Computed values

Compound; Space group; Method; ΔE_f [eV atom⁻¹]
trigonal ZnMgS2; P3m1; r²SCAN; -1.31
LaAuCu2; Cmcm; GGA-PBEsol; -0.37